Computed values

* zinc-blende GaSb (F-43m): DFT (PBEsol) E<sub>form</sub> -0.12 eV atom⁻¹; vs measured: formation enthalpy = -0.227 eV/atom (298 K)
* Bi<sub>2</sub>ScAlO<sub>6</sub> (P4/mmm, tetragonal): LAK (remark: doubtful: it includes the strain energy of another functional's geometry) E<sub>form</sub> -2.22 eV atom⁻¹
* IrPdSi<sub>2</sub> (Pmn2<sub>1</sub>, orthorhombic): DFT (PBEsol) E<sub>form</sub> -0.71 eV atom⁻¹
* ordered Sn<sub>0.5</sub>Ge<sub>0.25</sub>Si<sub>0.25</sub>S<sub>2</sub> (Cmm2, orthorhombic): revPBE (remark: doubtful: it includes the strain energy of another functional's geometry) E<sub>form</sub> -0.04 eV atom⁻¹
* ZrV3N4 (Cmmm): PET-OMat-S (machine-learned potential) (remark: not the ground state) E<sub>form</sub> -1.16 eV atom⁻¹
* NbPtSe<sub>2</sub>Te<sub>2</sub> (P2/m, monoclinic): PET-OMat-S (machine-learned potential) (remark: doubtful: it includes the strain energy of another functional's geometry) E<sub>form</sub> -0.34 eV atom⁻¹
* ordered Hf<sub>0.75</sub>Ti<sub>0.25</sub>O<sub>2</sub> (Amm2, orthorhombic): MS2 (remark: doubtful: it includes the strain energy of another functional's geometry) E<sub>form</sub> -3.52 eV atom⁻¹
* SnSi<sub>5</sub>C<sub>6</sub> (P31m, trigonal): DFT (PBE) E<sub>form</sub> -0.06 eV atom⁻¹